Compound	System	Functional	Remark	Result
reaction Al(hfac)(CH3)2* → Al(hfac)(CH3)* + CH3* on Al/Cu-terminated θ-CuAl2(101)	hfac: hexafluoroacetylacetonate	harmonic transition-state theory on rev-vdW-DF2	this method missed its lab check on barriers; the barrier may be far too high, as the top wasn't joined to the reactant; no saddle, as the path falls straight to the products	log10 of the forward rate constant in s⁻¹ (200 °C) 3.5; log10 of the forward rate constant in s⁻¹ (300 °C) 5.0; log10 of the forward rate constant in s⁻¹ (400 °C) 6.1; log10 of the backward rate constant in s⁻¹ (300 °C, per site at unit coverages) 0.9; log10 of the reaction probability per collision from the gas (300 °C) -0.3
hydrogen loss from adsorbed CH3CH(CH2)NC(CH3)NCH(CH3)CH3 (CH3CH(CH2)NC(CH3)NCH(CH3)CH3* → CH3CH(CH2)NC(CH2)NCH(CH3)CH3* + H*) on the Ni/Si-terminated NiSi(010) slab with bulk axes b < a < c	-	harmonic transition-state theory on optB88-vdW//rev-vdW-DF2	the same calculation in rev-vdW-DF2 missed its lab check on barriers	log10 of the forward rate constant in s⁻¹ (200 °C) 5.6; log10 of the forward rate constant in s⁻¹ (300 °C) 6.8; log10 of the forward rate constant in s⁻¹ (400 °C) 7.7